## vertical PtSe2/MoTeS heterostructure of monolayers
r2SCAN+rVV10 with HSE06 band edges results
band offset CBM(top layer) − CBM(bottom layer): 0.588 eV